Simulation summary

[hybrid DFT (HSE06)] ordered Ta0.5Nb0.5N (Imm2, #44), (010)-oriented surface, 4.3 Å film: work function φ = 4.8 eV
[DFT-PBE] ReSTe (F-43m), (001) surface, 10.2 Å film: work function φ = 4.6 eV